Simulation summary

A15 V3Ir (space group Pm-3n) by rev-vdW-DF2 → D(E) averaged from about 0.4 eV below to about 0.4 eV above EF 0.832 states/eV per atom
ordered Sn0.5Ge0.5S0.25Te0.75 (space group Pm, No. 6), neutral V_Sn (2-fold site), periodic cell with 32 atoms by DFT-LDA → calculated HOMO-LUMO energy gap ΔEHL 0.000 eV